LAK on r²SCAN geometries gives an O atom (neighbours Ga at 1.92 Å (which has 4 O), Ga at 1.99 Å (5 O), In at 2.29 Å (5 O), In at 2.49 Å (5 O); 2.53 Å from the defect) at an O vacancy (charge +2; the missing O was bonded to 2 In and 2 Ga; nearest metals Ga at 2.1 Å, In at 2.3 Å, Ga at 2.4 Å, In at 2.7 Å and Ga at 3.3 Å) in amorphous indium gallium zinc oxide with an atomic ratio of In:Ga:Zn = 2:3:1 (remark: such values missed their lab check; a learned potential made the glass) a ¹⁷O quadrupole coupling C_Q (eQV_zz/h) of -2.53 MHz and an asymmetry ηQ of the quadrupole coupling tensor of 0.37.
r²SCAN predicts that an O atom (bonded to 2 In and 1 Ga; 3.30 Å from the defect) at an O vacancy (charge 0; the missing O was bonded to 2 In and 1 Ga; nearest metals In at 1.7 Å, In at 1.9 Å, Ga at 2.6 Å, Ga at 3.1 Å and Ga at 3.4 Å) in amorphous In-Ga-Zn oxide (In:Ga:Zn = 3:2:1) (remark: such values missed their lab check; a learned potential made the glass) has a ¹⁷O quadrupole coupling C_Q (eQV_zz/h) of 4.47 MHz and an asymmetry ηQ of the quadrupole coupling tensor of 0.32.
r²SCAN predicts that an O atom (bonded to 1 In, 2 Ga and 1 Zn; 2.96 Å from the defect) at interstitial H (charge -1; as H on metal; nearest metals Zn at 1.6 Å, Ga at 1.7 Å, Zn at 3.0 Å, Ga at 3.2 Å and In at 3.3 Å) in amorphous InGaZnO4 generated with a cooling rate of 3 K/ps (remark: such values missed their lab check; a learned potential made the glass; usually not the lowest form at this charge) has a ¹⁷O quadrupole coupling C_Q (eQV_zz/h) of 2.67 MHz and an asymmetry ηQ of the quadrupole coupling tensor of 0.20.
HSE06 on r²SCAN geometries predicts that an O atom (bonded to 4 Zn; 3.72 Å from the defect) at an O vacancy (charge 0; the missing O was bonded to 1 Ga and 2 Zn; nearest metals Ga at 1.5 Å, Zn at 1.5 Å, Zn at 2.2 Å, Zn at 3.2 Å and Zn at 3.6 Å) in amorphous oxide of Ga and Zn in the atomic ratio 1:5 (remark: such values missed their lab check; a learned potential made the glass) has a ¹⁷O quadrupole coupling C_Q (eQV_zz/h) of 1.63 MHz.
HSE06 on r²SCAN geometries predicts that an O atom (bonded to 3 Ga and 1 Zn; 3.95 Å from the defect) at interstitial H (charge +1; as a hydroxyl; nearest metals Ga at 2.4 Å, Zn at 2.5 Å, In at 2.6 Å, In at 2.8 Å and Zn at 3.4 Å) in amorphous indium gallium zinc oxide with an atomic ratio of In:Ga:Zn = 1:4:1 (remark: such values missed their lab check; a learned potential made the glass) has a ¹⁷O quadrupole coupling C_Q (eQV_zz/h) of 3.55 MHz.
HSE06 on r²SCAN geometries predicts that an O atom (bonded to 2 Ga and 1 Zn; 2.24 Å from the defect) at interstitial H (charge -1; as a hydroxyl; nearest metals Ga at 2.4 Å, Ga at 2.7 Å, Ga at 2.7 Å, In at 2.7 Å and In at 2.8 Å) in amorphous In-Ga-Zn oxide (In:Ga:Zn = 1:3:2) (remark: such values missed their lab check; a learned potential made the glass; metals trap two of the electrons, and in HSE06 such forms are almost never as stable as charge +1) has a ¹⁷O quadrupole coupling C_Q (eQV_zz/h) of 4.46 MHz.
r²SCAN gives an O atom (bonded to 1 In, 1 Ga and 2 Zn at 1.87 to 2.22 Å) in amorphous indium gallium zinc oxide with an atomic ratio of In:Ga:Zn = 2:1:2 (quenched sample no. 7, free of defects) (remark: such values missed their lab check; a learned potential made the glass) a ¹⁷O quadrupole coupling C_Q (eQV_zz/h) of -4.03 MHz and an asymmetry ηQ of the quadrupole coupling tensor of 0.31.
LAK on r²SCAN geometries gives an O atom (bonded to 1 Ga and 2 Zn; to 1 Ga and 3 Zn without the defect; 3.60 Å from the defect) at interstitial H (charge -1; as a hydroxyl; nearest metals Zn at 2.2 Å, Zn at 2.4 Å, Zn at 2.5 Å, Zn at 2.6 Å and Zn at 2.7 Å) in amorphous Ga-Zn oxide (Ga:Zn = 1:2) (remark: such values missed their lab check; a learned potential made the glass; metals trap two of the electrons, and in HSE06 such forms are almost never as stable as charge +1; includes a lasting rearrangement of the glass) a ¹⁷O quadrupole coupling C_Q (eQV_zz/h) of 4.21 MHz.
r²SCAN gives an O atom (bonded to 5 In at 2.19 to 2.41 Å) in amorphous indium gallium zinc oxide with an atomic ratio of In:Ga:Zn = 4:1:1 (quenched sample no. 6, free of defects) (remark: such values missed their lab check; a learned potential made the glass) a ¹⁷O quadrupole coupling C_Q (eQV_zz/h) of 2.33 MHz and an asymmetry ηQ of the quadrupole coupling tensor of 0.34.
HSE06 on r²SCAN geometries predicts that an O atom (bonded to 3 In and 1 Zn at 2.02 to 2.32 Å) in amorphous oxide of In and Zn in the atomic ratio 5:1 (quenched sample no. 5, free of defects) (remark: such values missed their lab check; a learned potential made the glass) has a ¹⁷O quadrupole coupling C_Q (eQV_zz/h) of -1.84 MHz.
r²SCAN gives an O atom (bonded to 2 In and 2 Zn at 1.96 to 2.15 Å) in amorphous oxide of In and Zn in the atomic ratio 1:2 (quenched sample no. 4, free of defects) (remark: such values missed their lab check; a learned potential made the glass) a ¹⁷O quadrupole coupling C_Q (eQV_zz/h) of -2.05 MHz and an asymmetry ηQ of the quadrupole coupling tensor of 0.61.
r²SCAN predicts that an O atom (bonded to 2 In and 2 Zn; 3.13 Å from the defect) at an O vacancy (charge +2; the missing O was bonded to 2 In and 2 Zn; nearest metals Zn at 2.3 Å, Zn at 2.4 Å, In at 2.5 Å, In at 2.6 Å and Zn at 2.9 Å) in amorphous In-Zn oxide (In:Zn = 1:3) (remark: such values missed their lab check; a learned potential made the glass) has a ¹⁷O quadrupole coupling C_Q (eQV_zz/h) of 1.85 MHz and an asymmetry ηQ of the quadrupole coupling tensor of 0.39.
r²SCAN gives an O atom (bonded to 2 Ga and 1 Zn; 3.36 Å from the defect) at an O vacancy holding one H (charge -1; as H on metal; the missing O was bonded to 1 In, 1 Ga and 1 Zn; nearest metals Ga at 1.6 Å, Zn at 1.7 Å, In at 2.5 Å, Zn at 3.2 Å and Ga at 3.2 Å) in amorphous In-Ga-Zn oxide (In:Ga:Zn = 1:2:1) (remark: such values missed their lab check; a learned potential made the glass; metals trap two of the electrons, and in HSE06 such forms are almost never as stable as charge +1) a ¹⁷O quadrupole coupling C_Q (eQV_zz/h) of 6.44 MHz and an asymmetry ηQ of the quadrupole coupling tensor of 0.37.
HSE06 on r²SCAN geometries gives an O atom (bonded to 3 Ga at 1.86 to 1.91 Å) in amorphous oxide of Ga and Zn in the atomic ratio 2:1 (quenched sample no. 3, free of defects) (remark: such values missed their lab check; a learned potential made the glass) a ¹⁷O quadrupole coupling C_Q (eQV_zz/h) of 5.37 MHz.
LAK on r²SCAN geometries predicts that an O atom (bonded to 3 Ga; 1.68 Å from the defect) at interstitial H (charge -1; as a hydroxyl; nearest metals Ga at 2.2 Å, In at 2.6 Å, Ga at 2.8 Å, Ga at 2.8 Å and Ga at 3.1 Å) in amorphous In-Ga oxide (In:Ga = 1:5) (remark: such values missed their lab check; a learned potential made the glass; metals trap two of the electrons, and in HSE06 such forms are almost never as stable as charge +1; includes a lasting rearrangement of the glass) has a ¹⁷O quadrupole coupling C_Q (eQV_zz/h) of 3.49 MHz.
HSE06 on r²SCAN geometries predicts that an O atom (bonded to 1 In and 3 Zn; 2.95 Å from the defect) at interstitial H (charge -1; as H on metal; nearest metals In at 1.8 Å, In at 1.9 Å, Zn at 2.9 Å, Zn at 3.0 Å and Zn at 3.2 Å) in amorphous oxide of In and Zn in the atomic ratio 1:1 (remark: such values missed their lab check; a learned potential made the glass; usually not the lowest form at this charge) has a ¹⁷O quadrupole coupling C_Q (eQV_zz/h) of 1.36 MHz.